compound & symmetry & functional & remark & E$_{form}$ [eV/atom] \\
\hline
tetragonal SrCa$_3$Li$_2$ & P4mm & PET-MAD-S 1.6 (machine-learned potential) & - & 0.01 \\
triclinic HfSe$_2$Cl$_2$ & P-1 & optB88-vdW & doubtful: it includes the strain energy of another functional's geometry & -1.46 \\
monoclinic SnGe$_2$Br$_6$ & C2/m & LDA & doubtful: it includes the strain energy of another functional's geometry & -0.89 \\
Ti2CuAl3 & P3m1 & HSE06 & - & -0.13 \\